OFR2 predicts that SrPtGa6 (space group P4/mmm) has a near-Fermi-level density of states (DOS, window half-width ≈ 0.2 eV) of 0.288 states/eV per atom.
PBEsol+SOC predicts that AlAg2Ti (space group Fm-3m) has a calculated band gap of 0.00 eV.
SOGGA gives GaIn4AsSb4 (space group Imm2) (-0.8% biaxial strain in the (001) plane) (remark: doubtful) an energy relative to the unstrained structure of 0.858 meV atom⁻¹.
DFT (PBEsol) predicts that RhNaCs2F6 (space group Fm-3m) has a median optical transition energy E_med of 11.98 eV.
DFT-LDA gives WMoBa6O12 (space group R-3) a calculated band gap of 2.58 eV.
DFT (PBEsol) gives MnRu5Al4 (space group P4/mmm) a net magnetic moment μ of 0.21 Bohr magnetons per atom.
HSE06 hybrid DFT predicts that Pd5Ag (space group C2/m) (-1% biaxial strain in the (001) plane) has a near-Fermi-level density of states (DOS, window half-width ≈ 0.2 eV) of 1.126 states/eV per atom.
HSE06 hybrid DFT predicts that VTe2 (space group P63mc) (at 1 GPa) has a calculated band gap of 0.00 eV.
DFT (PBEsol) predicts that Ca2CO4 (space group Pnma) (on the lattice of Ca2SiO4) has a CBM effective mass of 0.67 m0.
DFT (PBEsol) gives NiAu4 (space group I4/mmm) (on the lattice of Pd4Ni) a calculated band gap of 0.00 eV.
r2SCAN meta-GGA predicts that yttrium ruthenate (Y2Ru2O7) (space group Fd-3m) (-2% biaxial strain in the (001) plane) has a net magnetic moment μ of 0.36 Bohr magnetons per atom.
WC predicts that CsCl-type CoSi (space group Pm-3m) (spins alternating (111) planes) (remark: doubtful: it includes the strain energy of another functional's geometry) has an energy difference ΔE relative to the calculation started from ferromagnetic (FM) order of 11.41 meV per Co atom.
r2SCAN meta-GGA gives Ru5Ge (space group Cmmm) (on the lattice of Ni5Ge) a near-Fermi-level density of states (DOS, window half-width ≈ 0.2 eV) of 0.823 states/eV per atom.
PET-OMat-S (machine-learned potential) gives Mn2ZnGa (space group P4/mmm) a lowest zone-centre optic mode frequency (negative when imaginary) of 151.1 cm-1.
r²SCAN+D3(BJ)-ATM gives PdPt2Se6 (space group P-31m) a calculated band gap of 0.00 eV.
DFT (PBEsol) predicts that Si3GeSn2 (space group P3m1) (-3% biaxial strain in the (0001) plane) has a near-Fermi-level density of states (DOS, window half-width ≈ 0.4 eV) of 0.213 states/eV per atom, an energy relative to the unstrained structure of 21.42 meV atom⁻¹ and a mean in-plane normal stress in the tension-positive convention of -4.513 GPa.